We ran PBEsol on SnGe7 (Cm, no. 8) and found that its average volume per atom is 24.2 Å³/atom.